hexagonal Cs1 I3 Mg1 (P63/mmc)
functional: r2SCAN+rVV10
calculated E_gap: 3.7 eV
experiment: band gap = 4.8 eV (CsNiCl3 type, approximate value)